Simulation summary

Q: What does PBEsol give for Fr2MoOCl5 in I4mm?
A: The reciprocal of the direction-averaged inverse hole effective mass is 2.877 m0, the Voigt–Reuss–Hill shear modulus is 5.54 GPa, the aggregate Young's modulus Y (VRH) is 14.17 GPa, the C11 is 16.70 GPa, the C12 is 5.62 GPa and the C13 is 8.51 GPa.

Task: estimate the LDA result for Rb2NaAgTiSe4 in C222.
Answer: reciprocal of the direction-averaged inverse hole effective mass 0.788 m0

Q: What does HSE06 give for Ca3GeF2 in Cmcm (remark: doubtful)?
A: The reciprocal of the direction-averaged inverse hole effective mass is 0.373 m0.

Q: What does PBEsol give for TiGe2O6 in P-31m?
A: The reciprocal of the direction-averaged inverse hole effective mass is 1.026 m0, the Voigt–Reuss–Hill shear modulus is 138.3 GPa, the aggregate Young's modulus Y (VRH) is 346.7 GPa, the C11 is 431.5 GPa and the C12 is 170.2 GPa.

Task: estimate the r²SCAN+D3(BJ) result for Bi2SSeTe in P21/m.
Answer: reciprocal of the direction-averaged inverse hole effective mass 0.225 m0

Task: estimate the r²SCAN+rVV10 result for Hf2NiS4 in Cm (remark: doubtful: the gap is so narrow that the bands may be inverted).
Answer: reciprocal of the direction-averaged inverse hole effective mass 0.446 m0

Task: estimate the r2SCAN result for aluminum niobate in P2/c (remark: doubtful).
Answer: reciprocal of the direction-averaged inverse hole effective mass 2.026 m0

Q: What does OFR2 give for AuAlO2 in Pna21?
A: The reciprocal of the direction-averaged inverse hole effective mass is 0.850 m0.

Q: What does HLE16 give for Fr2TlInI6 in Fm-3m?
A: The reciprocal of the direction-averaged inverse hole effective mass is 0.793 m0.

Task: estimate the r2SCAN result for barium metatantalate in Pbam.
Answer: reciprocal of the direction-averaged inverse hole effective mass 1.839 m0

Q: What does r2SCAN give for La2PbSnO6 in R-3?
A: The reciprocal of the direction-averaged inverse hole effective mass is 1.700 m0, the Voigt–Reuss–Hill shear modulus is 42.52 GPa, the aggregate Young's modulus Y (VRH) is 111.5 GPa, the C11 is 205.9 GPa and the C12 is 107.3 GPa.

Task: estimate the PBEsol result for La4C4SO3 in Cm (remark: doubtful).
Answer: reciprocal of the direction-averaged inverse hole effective mass 1.728 m0

Q: What does r2SCAN give for SnSi5C6 in Pmm2?
A: The reciprocal of the direction-averaged inverse hole effective mass is 0.588 m0.

Task: estimate the MS2 result for the magnesium tin sulfide MgSnS2 in P63mc.
Answer: reciprocal of the direction-averaged inverse hole effective mass 0.788 m0

Q: What does AM05 give for Cs2SrSe2O8 in R-3m (remark: doubtful)?
A: The reciprocal of the direction-averaged inverse hole effective mass is 7.435 m0.

Q: What does PBEsol give for Mg3NBi in Pm-3m?
A: The reciprocal of the direction-averaged inverse hole effective mass is 0.113 m0, the Voigt–Reuss–Hill shear modulus is 57.72 GPa, the aggregate Young's modulus Y (VRH) is 138.6 GPa, the C11 is 137.3 GPa and the C12 is 47.27 GPa.

Task: estimate the r2SCAN result for Au2In2SeS3 in Cm.
Answer: reciprocal of the direction-averaged inverse hole effective mass 0.932 m0

Q: What does PBEsol give for Ag2MgSnS3Se in Cm (remark: doubtful: the gap is so narrow that the bands may be inverted)?
A: The reciprocal of the direction-averaged inverse hole effective mass is 0.205 m0.

Q: What does r²SCAN+SOC give for Cs2Pb2I2Cl3Br in Amm2?
A: The reciprocal of the direction-averaged inverse hole effective mass is 0.198 m0.

Q: What does HSE06 give for the molybdenum tungsten nitride Mo3WN8 in P-6m2?
A: The reciprocal of the direction-averaged inverse hole effective mass is 0.377 m0, the Voigt–Reuss–Hill shear modulus is 243.1 GPa, the aggregate Young's modulus Y (VRH) is 601.2 GPa, the C11 is 607.3 GPa, the C12 is 199.8 GPa and the C13 is 207.0 GPa.

Task: estimate the r2SCAN result for CdAlSbSe in R3m.
Answer: reciprocal of the direction-averaged inverse hole effective mass 0.212 m0

Q: What does r2SCAN give for the sodium lithium bismuth iodide NaLi2BiI6 in R3?
A: The reciprocal of the direction-averaged inverse hole effective mass is 1.479 m0.

Q: What does PBEsol+D3 give for Zn2CdTeO6 in R3 (remark: doubtful)?
A: The reciprocal of the direction-averaged inverse hole effective mass is 1.807 m0.

Task: estimate the LDA result for InAl3SbAs3 in P3m1.
Answer: reciprocal of the direction-averaged inverse hole effective mass 0.183 m0